Simulation summary

[ωB97M-V/C-PCM//B3LYP-D4] aqueous reaction H3PO4 + Si(OH)3(OSc(OH)2(H2O)) → Sc(OH)2(OP(O)(OH)2)(H2O) + Si(OH)4, undissociated molecules at 1 mol/L in pure water, no explicit solvent (remark: checked against only a few measurements): free energy of reaction ΔGr (T = 25 °C) = -28.4 kJ/mol
[ωB97M-V/C-PCM//B3LYP-D4] aqueous reaction CH3C(O)OOH + H12Si6 (SMILES [SiH2]1[SiH2][SiH2][SiH2][SiH2][SiH2]1) → CH3COOH + H12OSi6 (SMILES O1[SiH2][SiH2][SiH2][SiH2][SiH2][SiH2]1), undissociated molecules at 1 mol/L in pure water, no explicit solvent (remark: checked against only a few measurements): free energy of reaction ΔGr (T = 25 °C) = -480.5 kJ/mol